DFT-r2SCAN predicts that Co5Zn2GaSi2 in P4mm has a bulk modulus B of 195 GPa. DFT-r2SCAN predicts that RhPd2As6 in No. 14 has a calculated band gap E_g of 0.00 eV.